DFT results

Crystal	Symmetry	Case	Functional	Remark	ΔE<sub>f</sub> [eV]
triarsenic acid	P-1	neutral vacancy on the H sublattice (site 1 of 3), supercell size: 36 atoms, reference: pure elements	r2SCAN+D3(BJ)	-	3.21
tungsten mononitride	P6<sub>3</sub>mc	neutral vacancy on the N sublattice, N-rich environment, 36 atoms per supercell	PET-OMat-S (machine-learned potential)	-	1.69
NbSSe	Pm	neutral vacancy on the Nb sublattice (next to 4 S and 2 Se), supercell size: 36 atoms, reference: pure elements	r2SCAN+D3(BJ)	-	5.24
3R-calcium disilicide	R-3m	neutral vacancy on the Si sublattice, Si-rich environment, 48 atoms per supercell	PBE+D3(BJ)	doubtful: it includes the strain energy of another functional's geometry	2.73
HfGeSi2O8	Pmm2	neutral O vacancy (site 4 of 8), 24-atom cell, from the pure elements	MACE-MPA-0 (machine-learned potential)	-	4.63
magnesium germanium nitride	P3m1	neutral vacancy on the N sublattice (next to 3 Ge and 1 Mg), biaxial ε<sub>∥</sub> = +2%, (0001) plane in the ordered lattice's basis, cell size 36 atoms, μ<sub>i</sub> at pure-element values	PBE	doubtful: it includes the strain energy of another functional's geometry	2.33
wurtzite zinc selenide	P6<sub>3</sub>mc	neutral vacancy on the Se sublattice, Se-rich environment, 36 atoms per supercell	PET-OMat-S (machine-learned potential)	-	3.40
Si2CGe	P3m1	neutral Si-on-C antisite, 36-atom cell, from the pure elements	LDA	-	-0.70
TaNb3O8	Cmmm	neutral O vacancy (site 2 of 3), 24-atom cell, from the pure elements	PBEsol	-	5.75
ordered Ge<sub>0.5</sub>Si<sub>0.5</sub>O<sub>2</sub>	P2<sub>1</sub>/c	neutral Si-on-Ge antisite defect, supercell size: 36 atoms, reference: pure elements	PET-OMat-S (machine-learned potential)	-	-2.89
ordered In<sub>0.5</sub>Ga<sub>0.5</sub>Se<sub>0.75</sub>Te<sub>0.25</sub>	P3m1	neutral vacancy on the Se sublattice (site 1 of 3), supercell size: 32 atoms, reference: pure elements	LDA	doubtful: it includes the strain energy of another functional's geometry	2.42
gamma-gallium selenide	R3m	neutral vacancy on the Ga sublattice (site 2 of 2), 28-atom supercell at -1% equibiaxial strain parallel to (0001), Ga-rich growth conditions	PET-OMat-S+D3(BJ) (machine-learned potential)	-	2.04
NiCu<sub>2</sub>Al<sub>3</sub>	P2/m	neutral vacancy on the Al sublattice (site 4 of 4), supercell size: 24 atoms, reference: pure elements	r2SCAN	doubtful: it includes the strain energy of another functional's geometry	1.62
La3NbO7	Cmcm	neutral Nb vacancy, 44-atom cell, from the pure elements	MACE-MPA-0+D3(BJ) (machine-learned potential)	-	15.66
TiTaAlC	P63mc	neutral Ta-on-Ti antisite, 32-atom cell, from the pure elements	PBEsol	doubtful: it includes the strain energy of another functional's geometry	0.39
NaBiSe<sub>2</sub>	R3m	neutral Se-on-Bi antisite defect, supercell size: 32 atoms, reference: pure elements	LDA	doubtful: it includes the strain energy of another functional's geometry	1.71
LaOI	P4/nmm	neutral La vacancy, 24-atom cell, from the pure elements	PBE+D3(BJ)	-	11.63
ε-dititanium nitride	-	neutral interstitial N, Ti-rich environment, 24 atoms per supercell	PBEsol	-	2.71
ordered In<sub>0.5</sub>Al<sub>0.5</sub>Sb	R3m	neutral vacancy on the Sb sublattice (next to 1 Al and 3 In), supercell size: 28 atoms, reference: pure elements	r2SCAN	doubtful: it includes the strain energy of another functional's geometry	2.34
ZrTiNbN<sub>3</sub>	Imm2	neutral vacancy on the Zr sublattice, supercell size: 30 atoms, reference: pure elements	MACE-MPA-0 (machine-learned potential)	-	2.68
CsTlClI	P4mm	neutral vacancy on the I sublattice, supercell size: 32 atoms, reference: pure elements	r2SCAN	doubtful: it includes the strain energy of another functional's geometry	3.08
TiTaSi<sub>2</sub>	P-6m2	neutral vacancy on the Ta sublattice, supercell size: 36 atoms, reference: pure elements	PET-MAD-S 1.6 (machine-learned potential)	-	2.28
Mg<sub>5</sub>ZnO<sub>6</sub>	P-6m2	neutral vacancy on the O sublattice (site 4 of 4), supercell size: 36 atoms, reference: pure elements	SevenNet-0 (machine-learned potential)	-	4.86
Bi2InSbTe6	-	neutral Bi vacancy (site 1 of 2) in a sheet, 20-atom cell, from the pure elements	PBEsol+D3(BJ)	doubtful: it includes the strain energy of another functional's geometry	2.30